Q: What does r²SCAN+U give for AuCrF3 (Cm)?
A: The highest magnetic moment on any atom is 2.53 μ_B, the magnetisation μ0M is 0.00 T, the abs(P(EF)) is 0.00 % and the min(E_non-FM) − EFM is -56 meV per magnetic atom.

Q: What does r²SCAN+rVV10 give for BiCrBPTe6 (P2_1)?
A: The ρ is 6.35 g/cm3, the formation energy ΔEcp relative to the most competing phases is 143 meV per atom, the crystal binding energy relative to isolated atoms is 3.25 eV atom⁻¹ and the density of states at the Fermi level is 0.11 per eV per atom.

Task: estimate the r2SCAN result for ScAsO4 (I41/a).
Answer: shear modulus G 82 GPa and elastic modulus 214 GPa

Q: What does r2SCAN give for In2SiO3 (P1)?
A: The ρ is 5.17 g/cm3, the formation energy ΔEcp relative to the most competing phases is 46 meV per atom, the crystal binding energy relative to isolated atoms is 4.99 eV atom⁻¹ and the density of states at the Fermi level is 0.09 per eV per atom.

Q: What does r2SCAN give for a (112)-oriented TiNbMn4SnSb surface (P4/mmm)?
A: The E_surf is 1.22 J m⁻².

Q: What does r²SCAN+DMFT at 600 K with a fixed double counting, paramagnetic give for Nb2Mn4Al3C3 (Cmcm) (double counting: fixed, bands: r2scan, kelvin: 600)?
A: The DMFT spectral gap in the paramagnetic state is 0.0 eV, the largest screened local moment along one axis from paramagnetic DMFT is 0.54 μ_B and the largest equal-time local moment along one axis in DMFT is 2.01 μ_B.

Q: What does r²SCAN+rVV10 give for BiRuO4 (C2/c)?
A: The magnetic moment per atom is 0.00 μ_B/atom.

Q: What does r2SCAN give for Li8GeO3N2 (C2)?
A: The volume is 9.0 A^3/atom.